{"formula": "bare Pt(111) surface", "case": "ordered monolayer of the thiol C6H5F9S (R-SH → RS* + ½ H2, R = 1H,1H,2H,2H-perfluorohexyl), 3.75 molecules/nm², 1 per cell", "xc": "rev-vdW-DF2", "gauche defect count of the molecular tails [per cell]": 0, "average number of bonds to the surface [per molecule]": 3, "mean molecule–substrate sulfur–platinum bond distance [Å]": 2.50}
{"formula": "Al0.25Ga0.75N(0001) with an overlayer of Al2O3", "case": "N atom (bonded to 1 Al at 1.90 Å and 3 Ga at 1.96 to 1.97 Å; 3.5 Å from the defect's centre; 3.5 Å into the Al0.25Ga0.75N from the interface at the N face (000-1) of Al0.25Ga0.75N) at an N dangling bond (backed by three Ga) with S in place of the N (charge 0; 0.5 Å into the Al0.25Ga0.75N from the interface at the N face (000-1) of Al0.25Ga0.75N) in a stack", "xc": "HSE06 ΔSCF", "remark": "atoms' shifts narrowly missed their lab check; one small model of the interface; the glass has partly ordered", "N 1s core-level shift relative to the mean binding energy inside defect-free Al0.25Ga0.75N [eV]": 0.20}
{"formula": "ordered Ga0.25Al0.75P", "sg": "P-43m, #215", "case": "Cr replacing Ga (CrGa), ordered phase of the alloy", "xc": "r²SCAN with HSE06 band edges", "remark": "this method missed its lab check on levels", "0–0 transition energy for hole capture starting from charge state -1 [eV]": 1.52, "relaxation energy E_rel (hole capture, initial charge -1) [eV]": 0.19, "avg. phonon energy (h⁺ capture at q = -1) [meV]": 38, "lower bound on the electron–phonon coupling strength (Huang–Rhys S) for hole capture at defect charge -1": 5.0, "classical barrier for nonradiative hole capture in charge state -1 [eV]": 2.30, "PL FWHM (300 K, hole capture, initial charge -1) [eV]": 0.25}
{"formula": "interstitial Ru in amorphous ZnSnO3", "case": "charge state q = +4, electron chemical potential at midgap, average over the cells' most stable sites", "xc": "PBEsol on r²SCAN geometries", "remark": "not checked against measurements; a learned potential made the glass; charge or spin leaves the guest in some cells; an electronic state is unsure", "E_sol (ref. bulk Ru) [eV]": -1.07, "solution energy (atomic Ru reference) [eV]": -8.84}
{"formula": "extra F atom at an interstitial site near the amorphous HfO2/amorphous InGa3Zn2O8 interface", "case": "distance to interface 1 = 5.4 Å, in a-InGa3Zn2O8, CN(Ga) = 1 at q = +1, CN(Zn) = 2 at q = -1", "xc": "TASK", "remark": "one site in one model; one charge is only metastable; the glass itself may hold the carrier; the same calculation in HSE06 missed its lab check", "E(0/-1) − EV, with EV of amorphous InGa3Zn2O8 [eV]": -0.34}
{"formula": "La-for-Si substitution in amorphous HfO2 and amorphous SiO2 sandwiched between TiN(001) electrodes with 1.7 extra O per nm²", "case": "3.5 Å from the electrode's outer plane at interface 2 (with the amorphous SiO2), in the amorphous SiO2, at a site bonded to 4 O, 8.6×10¹³ per cm²", "xc": "r²SCAN", "remark": "one site in one model; the defect moves or rebonds away from this site; includes another atom's leaving its site; not checked against measurements", "formation energy at the electrode's Fermi level (against double hcp La and Si) [eV]": -1.29}
{"formula": "the gas-phase protolysis Pt(CH3)(NH2)(CO)2 + NH3 → Pt(NH2)2(CO)2 + CH4", "xc": "ωB97X-D3(BJ)", "r(Pt–C) of the reacting bond in the first reactant [Å]": 2.08, "Mayer bond order in reactant 1 of the Pt–C bond involved in the reaction": 0.88, "Hirshfeld charge q_Pt in reactant 1 [e]": 0.30, "H–N interatomic distance for the bond undergoing reaction in the second reactant [Å]": 1.01, "Mayer bond order of the reacting H-N bond in the second reactant": 1.00}
{"formula": "HfSiO4", "sg": "I41/amd", "case": "interstitial Au", "xc": "DD-RSH-CAM", "remark": "this charge state isn't settled", "shortest Au–Si bond length, q = -2 [Å]": 2.26, "shortest Au–Si bond length, q = -3 [Å]": 2.36, "shortest Au–Si bond length, q = -4 [Å]": 2.36, "shortest Au–Si bond length, q = -5 [Å]": 2.36}
{"formula": "non-crystalline In–Ga–Zn oxide with [In]:[Ga]:[Zn] = 2:1:3", "case": "O atom (bonded to 1 In and 2 Ga at 1.86 to 2.19 Å), non-defective cell, melt-quench realization 5", "xc": "LAK on r²SCAN geometries", "remark": "such values missed their lab check; a learned potential made the glass", "C_Q (e²qQ/h) of ¹⁷O [MHz]": 4.59}
{"formula": "Sn_Si close to the Si4O5N2–Si(001) interface", "case": "1.2 Å into the amorphous Si4O5N2 from interface 2, at a site bonded to 1 N + 3 O, Fermi level at the VBM of Si, against grey Sn and Si", "xc": "HSE", "remark": "one site in one model; a hybrid's energy for a metal is a doubtful reference; not checked against measurements", "E_f (q = -1) [eV]": 6.50}
{"formula": "O-deficient antipolar orthorhombic (Pbca) Hf0.5Zr0.5O2 with 1.56% of the O sites vacant, uncompensated", "case": "εxx = εyy = -2% referred to the polar phase's (111) plane, this phase's own lowest-energy orientation, one SQS realization, Hf16Zr16O63", "xc": "LDA", "remark": "not checked against measurements", "energy relative to the polar o-phase (Pca2_1) film [meV per formula unit]": -21.8}
{"formula": "HO2⁻-mediated cleavage of the Si-N bond of the silicon nitride cluster model Si(NHSiH3)2(OH)-NHSiH3 in water, the O-O bond of HO2⁻ staying intact", "case": "1 M etchant, 3 more waters treated explicitly, associative channel", "xc": "PBE0-D3(BJ)/SMD//B3LYP-D4", "remark": "this method missed its lab check; in ωB97M-V/SMD it lies below a neighboring minimum, so is no barrier from that side", "Gibbs free energy of TS3 (Si-N bond cleavage) relative to the separated reactants at 25 °C [kJ mol⁻¹]": 34.3}
{"formula": "alpha-quartz SiO2", "sg": "P3_221, #154", "case": "Zr-O pair (Zr_Si–O_i), charge +1, spin 1/2, about C1 symmetry, nucleus: Zr with 6 O at 1.89 to 2.52 Å, part of the defect, 2.32 Å from the atom with the most spin", "xc": "PBEsol on HSE06 geometries", "remark": "the isotropic part lacks core polarization", "anisotropic component (A∥ − A_iso)/2 of the ⁹¹Zr hyperfine tensor [MHz]": -0.36}
{"formula": "AlN", "case": "B-S pair (BAl–SN), 0 charge state, S = 1/2, symmetry close to Cs", "xc": "r²SCAN on HSE06 geometries", "remark": "this charge is never the stable one", "summed spin population Σρ(Al) [electrons]": 0.27, "summed spin population Σρ(B) [electrons]": 0.48, "summed spin population Σρ(N) [electrons]": 0.24, "summed spin population Σρ(S) [electrons]": 0.01}
{"formula": "amorphous Ta2O5 with 4.7 OH per nm²", "case": "N atom (in C7H12NOZr; bonded to 2 C and Zr) of the adsorbed product of the step O-Zr(C5H5)(NMe2)2* + H2O → O-Zr(C5H5)(NMe2)(OH)* + HNMe2 (earlier: ZrCp(NMe2)3 binds at O-H and loses NMe2 as HNMe2), coverage 0.79 per nm²", "xc": "PBEsol ΔSCF on r²SCAN+rVV10 geometries", "remark": "its lab check passed, but had no case like this; one small patch, and a learned potential made the glass; the surface is metastable, as it has a lower form; the product may have lower forms", "BE(N 1s) relative to E_vac of the surface prior to adsorption (single-line experimental calibration) [eV]": 402.78}
{"formula": "OH-terminated amorphous InGaZnO4 (6.9 OH nm⁻²)", "case": "band of the Ga-O stretch of OH bonded to Ga (one mode per cell) at the reacting site before the step O-H* + O-SiMe2(NMe2)* → (O)2SiMe2* + HNMe2 (earlier: SiMe2(NMe2)2 binds at O-H and loses NMe2 as HNMe2), 1.2 nm² supercell", "xc": "rev-vdW-DF2", "remark": "not checked against measurements; one small patch, and a learned potential made the glass", "IIR per cell (E ⊥ surface) [km/mol]": 0.2}
{"formula": "non-crystalline In–Ga–Zn oxide with [In]:[Ga]:[Zn] = 3:1:1", "case": "In atom (bonded to 5 O; to 6 O without the defect; 2.87 Å from the defect) at interstitial H (charge -1; as a hydroxyl; nearest metals Zn at 2.4 Å, Zn at 2.7 Å, In at 2.7 Å, In at 2.9 Å and In at 2.9 Å)", "xc": "HSE06 on r²SCAN geometries", "remark": "such values missed their lab check, which had only other elements; a learned potential made the glass; metals trap two of the electrons, and in HSE06 such forms are almost never as stable as charge +1; includes a lasting rearrangement of the glass", "¹¹⁵In C_Q [MHz]": 296}
{"formula": "2H-MoSe2 (P63/mmc) with I on 1% of the Se sites (3.2×10²⁰ cm⁻³)", "case": "bulk layered crystal, periodic array of neutral dopants, at the undoped r2SCAN+rVV10 lattice, no spin-orbit coupling", "xc": "TASK on r²SCAN+rVV10 geometries", "remark": "not checked against measurements; its carriers are neither clearly free nor bound; the conduction band edge is ill-defined", "energy shift upon doping of the lowest majority-spin level of the split conduction band minimum [eV]": -0.144, "spectral weight of the lowest level arising from conduction-band-edge splitting in the majority-spin channel [%]": 37, "doping-induced shift of the second-lowest sublevel of the split conduction band edge (majority spin) [eV]": 0.008, "majority-spin weight of the second-lowest level split from the CBM [%]": 55}
{"formula": "amorphous GaZnO_x (Ga/Zn = 1/5)", "case": "Zn atom (bonded to 4 O at 1.93 to 2.12 Å), non-defective cell, melt-quench realization 4", "xc": "LAK on r²SCAN geometries", "remark": "such values missed their lab check; a learned potential made the glass", "⁶⁷Zn quadrupolar coupling constant C_Q [MHz]": 19.0}
{"formula": "In2O3 (Ia-3) doped with boron to 9.5×10²⁰ cm⁻³ (3.12% of the indium sites)", "case": "ordered neutral dopants, site CN = 6 (O neighbors), undoped-host lattice (r2SCAN), site sym. 1, w/o SOC", "xc": "TASK on r²SCAN geometries", "remark": "not checked against measurements; another form is close in energy, and other methods may prefer it", "CB velocity ratio (doped/undoped, corrected for zone folding, at the EF expected for 1 e⁻ per dopant)": 0.97, "Bloch spectral weight of the unfolded CB where EF would lie if each dopant donated one electron [%]": 92, "B contribution to the conduction band at the energy reached by filling it with one electron per dopant [%]": 0.3, "percentage contribution of the replaced atom to the undoped conduction band, at the level it would fill to if each dopant gave one electron [%]": 1.7}
{"formula": "4H-SiC", "sg": "P63mc", "case": "interstitial Ru, net spin 1 μB at charge +1 and 0 μB at charge 0, in a metastable form at charge 0", "xc": "HSE", "remark": "one charge is never the lowest (negative U)", "configuration coordinate displacement ΔQ for the +1/0 transition [amu^½ Å]": 3.46, "maximum ionic displacement between the +1 and 0 charge states [Å]": 0.29}
{"formula": "single Ti adatom on a MoSe2 monolayer", "case": "without surface reaction", "xc": "r²SCAN+rVV10", "remark": "this method missed its lab check", "energy released on adsorbing a free atom from vacuum (positive if exothermic) [eV]": 1.97}
{"formula": "aq. reaction producing HCl + SiH(OSiH3)3 from HOCl + SiH(SiH3)(OSiH3)2", "case": "purely implicit solvation in pure water, undissociated molecules at 1 M", "xc": "DLPNO-CCSD(T)/CBS//B3LYP-D4 plus ωB97M-V/SMD solvation", "remark": "checked against only a few measurements", "free-energy change ΔG from reactants to products at 25 °C [kJ mol⁻¹]": -471.4}
{"formula": "amorphous GaZnO_x (Ga/Zn = 1/2)", "case": "O atom (bonded to 1 Ga and 3 Zn; 2.68 Å from the defect) at an O vacancy holding one H (charge +1; as H on metal; the missing O was bonded to 3 Ga; nearest metals Ga at 1.8 Å, Ga at 1.9 Å, Ga at 2.5 Å, Zn at 3.4 Å and Zn at 3.6 Å)", "xc": "HSE06 on r²SCAN geometries", "remark": "such values missed their lab check; a learned potential made the glass; includes a lasting rearrangement of the glass", "C_Q (e²qQ/h) of ¹⁷O [MHz]": -2.65}